## Fr2NaGaCl5F (#107)
r2SCAN results
static dielectric constant: 9.2

## calcium indate (#63)
r2SCAN results
static dielectric constant: 18.0

## ordered Al2Zr0.5Ti0.5O5 (#38)
PBEsol results
static dielectric constant: 18.5

## MgTiF6 (Fm-3m)
SOGGA results
static dielectric constant: 6.1